At the DFT-r2SCAN level, barium gold phosphide (BaAu2P4) (Fddd) (300 K) shows a cubic anharmonic force as a percentage of the harmonic force at classical thermal displacements of 18, a four-phonon percentage of the total scattering rate of heat-carrying phonons of 12 and a percentage contribution of tunneling to thermal conductivity of 8.